Computed values

[GGA-PBE] Al2Nb in I4/mmm (remark: without LO-TO splitting): highest Γ-point phonon frequency = 320 1/cm
[SevenNet-0 (machine-learned potential)] GeScSbSe2Te2 in I-4m2: min. optical phonon freq. at Γ (imag. as negative) = -71.70 1/cm